Formula	System	Method	Remark	Result
the gas-phase reaction Ir(dmamp)3 → Ir(dmamp)2 + dmamp	dmamp: 1-dimethylamino-2-methyl-2-propoxo	ωB97M(2)//PBE0-D3(BJ)	not checked against measurements; the functionals disagree widely	DH_298 (bond dissociation enthalpy) 233.1 kJ mol⁻¹
the gas-phase reaction SnMe3(SiCl3) → SnMe3 + SiCl3	-	ωB97M(2)//PBE0-D3(BJ)	-	DH_298 (bond dissociation enthalpy) 297.7 kJ mol⁻¹
gas-phase reaction YCl2(OMe) → YCl2 + OMe	-	r²SCAN-D4//PBE0-D3(BJ)	not checked against measurements	DH_298 (bond dissociation enthalpy) 468.4 kJ mol⁻¹
gas-phase reaction Mg(C5Me5)2 → Mg(C5Me5) + C5Me5	-	r²SCAN-D4//PBE0-D3(BJ)	not checked against measurements	DH_298 (bond dissociation enthalpy) 288.6 kJ mol⁻¹
gas-phase reaction Co(CO)2(NO)(OH2) → Co(CO)2(NO) + H2O	-	ωB97M-V//PBE0-D3(BJ)	this method missed its lab check; spin-contaminated	DH_298 (bond dissociation enthalpy) 52.5 kJ mol⁻¹; ΔG_rxn at 298 K and 1 bar 13 kJ mol⁻¹; ΔG_rxn at 500 K and 1 bar -15 kJ mol⁻¹; ΔG_rxn at 700 K and 1 bar -42 kJ mol⁻¹
gas-phase reaction GaBr3(NH2Me) → GaBr3 + MeNH2	-	r²SCAN-D4//PBE0-D3(BJ)	this method missed its lab check	DH_298 (bond dissociation enthalpy) 138.8 kJ mol⁻¹
gas-phase reaction Se(OH) → Se + OH	-	ωB97M-V//PBE0-D3(BJ)	not checked against measurements	DH_298 (bond dissociation enthalpy) 273.3 kJ mol⁻¹; ΔG_rxn at 298 K and 1 bar 241 kJ mol⁻¹; ΔG_rxn at 500 K and 1 bar 219 kJ mol⁻¹; ΔG_rxn at 700 K and 1 bar 196 kJ mol⁻¹
gas-phase reaction MoCl6 → MoCl5 + Cl	-	PBE0-D3(BJ)	-	DH_298 (bond dissociation enthalpy) 128.3 kJ mol⁻¹; reaction entropy at 298 K and 1 bar 155 J/(mol K)
gas-phase reaction La(OMe)3 → La(OMe)2 + OMe	-	PBE0-D3(BJ)	not checked against measurements	DH_298 (bond dissociation enthalpy) 424.0 kJ mol⁻¹; reaction entropy at 298 K and 1 bar 143 J/(mol K)
gas-phase reaction MoI3 → MoI2 + I	-	ωB97M-V//PBE0-D3(BJ) in PySCF	-	DH_298 (bond dissociation enthalpy) 226.5 kJ mol⁻¹
gas-phase reaction RhCp(C2Me2)(CO) → RhCp(C2Me2) + CO	C2Me2: 2-butyne	ωB97M-V//PBE0-D3(BJ)	not checked against measurements	DH_298 (bond dissociation enthalpy) 112.7 kJ mol⁻¹; ΔG_rxn at 298 K and 1 bar 66 kJ mol⁻¹; ΔG_rxn at 500 K and 1 bar 35 kJ mol⁻¹; ΔG_rxn at 700 K and 1 bar 6 kJ mol⁻¹
gas-phase reaction AlMe2Cl(SMe2) → AlMe2Cl + Me2S	-	CCSD(T)//PBE0-D3(BJ)	-	DH_298 (bond dissociation enthalpy) 87.2 kJ mol⁻¹
gas-phase reaction AsMe2(NEtMe) → AsMe2 + NEtMe	-	ωB97M(2)//PBE0-D3(BJ)	not checked against measurements	DH_298 (bond dissociation enthalpy) 246.7 kJ mol⁻¹
gas-phase reaction BaF2 → BaF + F	-	CCSD(T)//PBE0-D3(BJ)	not checked against measurements	DH_298 (bond dissociation enthalpy) 574.3 kJ mol⁻¹
the gas-phase reaction Si(CH2SiMe3)Cl3 → SiCl3 + CH2SiMe3	-	PBE0-D3(BJ)	-	DH_298 (bond dissociation enthalpy) 383.8 kJ mol⁻¹; reaction entropy at 298 K and 1 bar 204 J/(mol K)
gas-phase reaction CoCp(CO)(thf) → CoCp(thf) + CO	thf: tetrahydrofuran	r²SCAN-D4//PBE0-D3(BJ)	this method missed its lab check; the functionals disagree widely; a ground state's spin is unsure	DH_298 (bond dissociation enthalpy) 179.5 kJ mol⁻¹
gas-phase reaction Cr(PF3)5 → Cr(PF3)4 + PF3	-	ωB97M-V//PBE0-D3(BJ)	this method missed its lab check	DH_298 (bond dissociation enthalpy) 158.8 kJ mol⁻¹; ΔG_rxn at 298 K and 1 bar 109 kJ mol⁻¹; ΔG_rxn at 500 K and 1 bar 74 kJ mol⁻¹; ΔG_rxn at 700 K and 1 bar 40 kJ mol⁻¹
gas-phase reaction AsBr → As + Br	-	PBE0-D3(BJ)	-	DH_298 (bond dissociation enthalpy) 265.1 kJ mol⁻¹; reaction entropy at 298 K and 1 bar 90 J/(mol K)
gas-phase reaction SnMe3(NH2) → SnMe2(NH2) + Me	-	r²SCAN-D4//PBE0-D3(BJ)	-	DH_298 (bond dissociation enthalpy) 250.2 kJ mol⁻¹
gas-phase reaction SiCl3(NSi2H6) → SiCl3 + NSi2H6	NSi2H6: disilylamido	r²SCAN-D4//PBE0-D3(BJ)	not checked against measurements	DH_298 (bond dissociation enthalpy) 443.7 kJ mol⁻¹
gas-phase reaction YPh3 → YPh2 + Ph	-	PBE0-D3(BJ)	not checked against measurements	DH_298 (bond dissociation enthalpy) 321.2 kJ mol⁻¹; reaction entropy at 298 K and 1 bar 178 J/(mol K)
gas-phase reaction HfF4 → HfF3 + F	-	PBE0-D3(BJ)	not checked against measurements	DH_298 (bond dissociation enthalpy) 648.9 kJ mol⁻¹; reaction entropy at 298 K and 1 bar 149 J/(mol K)
gas-phase reaction SiF3(NH2) → SiF2(NH2) + F	-	ωB97M-V//PBE0-D3(BJ)	-	DH_298 (bond dissociation enthalpy) 683.5 kJ mol⁻¹; ΔG_rxn at 298 K and 1 bar 641 kJ mol⁻¹; ΔG_rxn at 500 K and 1 bar 612 kJ mol⁻¹; ΔG_rxn at 700 K and 1 bar 582 kJ mol⁻¹
the gas-phase reaction Ga(NMe2)2(OH) → Ga(NMe2)(OH) + NMe2	-	PBE0-D3(BJ)	not checked against measurements	DH_298 (bond dissociation enthalpy) 285.3 kJ mol⁻¹; reaction entropy at 298 K and 1 bar 185 J/(mol K)
gas-phase reaction Hf(NiPr2)4 → Hf(NiPr2)3 + NiPr2	-	ωB97M-V//PBE0-D3(BJ)	not checked against measurements; the functionals disagree widely	DH_298 (bond dissociation enthalpy) 370.2 kJ mol⁻¹; ΔG_rxn at 298 K and 1 bar 298 kJ mol⁻¹; ΔG_rxn at 500 K and 1 bar 250 kJ mol⁻¹; ΔG_rxn at 700 K and 1 bar 203 kJ mol⁻¹
gas-phase reaction Ge(allyl)Cl3 → GeCl3 + allyl	-	PBE0-D3(BJ)	not checked against measurements	DH_298 (bond dissociation enthalpy) 247.4 kJ mol⁻¹; reaction entropy at 298 K and 1 bar 169 J/(mol K)
gas-phase reaction GaMe2(iPr) → GaMe2 + iPr	-	CCSD(T)//PBE0-D3(BJ)	not checked against measurements	DH_298 (bond dissociation enthalpy) 285.7 kJ mol⁻¹
the gas-phase reaction YEtCl2 → YCl2 + Et	-	PBE0-D3(BJ)	not checked against measurements	DH_298 (bond dissociation enthalpy) 264.2 kJ mol⁻¹; reaction entropy at 298 K and 1 bar 170 J/(mol K)
gas-phase reaction Ti(NMe2)3(OH) → Ti(NMe2)3 + OH	-	PBE0-D3(BJ)	not checked against measurements	DH_298 (bond dissociation enthalpy) 468.8 kJ mol⁻¹; reaction entropy at 298 K and 1 bar 139 J/(mol K)
gas-phase reaction SiCl3(NH2) → SiCl3 + NH2	-	PBE0-D3(BJ)	not checked against measurements	DH_298 (bond dissociation enthalpy) 439.2 kJ mol⁻¹; reaction entropy at 298 K and 1 bar 156 J/(mol K)
gas-phase reaction Sb(NMe2)3 → Sb(NMe2)2 + NMe2	-	ωB97M-V//PBE0-D3(BJ)	not checked against measurements	DH_298 (bond dissociation enthalpy) 230.6 kJ mol⁻¹; ΔG_rxn at 298 K and 1 bar 169 kJ mol⁻¹; ΔG_rxn at 500 K and 1 bar 128 kJ mol⁻¹; ΔG_rxn at 700 K and 1 bar 88 kJ mol⁻¹
gas-phase reaction SnF4(PMe3) → SnF4 + PMe3	-	ωB97M(2)//PBE0-D3(BJ)	not checked against measurements	DH_298 (bond dissociation enthalpy) 129.2 kJ mol⁻¹